{"compound": "Ru2RhCoAl4", "space_group": "R3m", "system": "(11-20) surface, 6.2 Å film", "method": "DFT (PBEsol)", "work function [eV]": 4.79}
{"compound": "trigonal Sr3NbFe2O9", "space_group": "P-3m1, no. 164", "system": "Nb_Sr⁰ center (site 2 of 2), 45-atom cell, μ_i = μ_i(pure element)", "method": "DFT (PBEsol)", "remark": "doubtful", "defect formation energy [eV]": 2.39}
{"compound": "tetragonal BaCuTe2", "space_group": "P4/nmm, no. 129", "method": "HSE06 hybrid DFT", "DOS near E_F (about ±0.4 eV) [states/eV per atom]": 0.214}
{"compound": "stannite Cu2ZnGeSe4", "space_group": "I-42m", "system": "Mn substituting for Ge, 1 in 4", "expt.": "undoped Cu2ZnGeSe4 (phase not stated): band gap = 1.63 eV (direct)", "method": "HSE06 hybrid DFT", "remark": "doubtful: the run may have ended in a false, metastable or unconverged electronic or spin state", "computed widest DOS gap near the Fermi level E_F [eV]": 0.364, "computed HOMO-LUMO gap [eV]": 0.000}
{"compound": "tetragonal LuAlH4F2", "space_group": "I4/mmm, no. 139", "method": "DFT (PBEsol)", "remark": "doubtful", "hole eff. mass (directional harmonic avg.) [m_e]": 0.653}
{"compound": "Ba2Ag3Al4Sn", "space_group": "P-4m2", "system": "neutral Al vacancy (site 1 of 3), 30-atom cell", "method": "HSE06 hybrid DFT", "DOS near E_F (about ±0.4 eV) [states/eV per atom]": 0.452}
{"compound": "Be6NiZn", "space_group": "R-3m", "system": "Al substituting for Be (next to 10 Be, 1 Ni and 3 Zn), 1 in 24", "method": "HSE06 hybrid DFT", "DOS near E_F (about ±0.4 eV) [states/eV per atom]": 0.151}
{"compound": "tetragonal ordered AlP0.2Sb0.8", "space_group": "I-4, no. 82", "system": "Vac_Sb⁰ center, 40-atom cell, μ_i = μ_i(pure element)", "method": "DFT (PBEsol)", "defect formation energy [eV]": 3.18}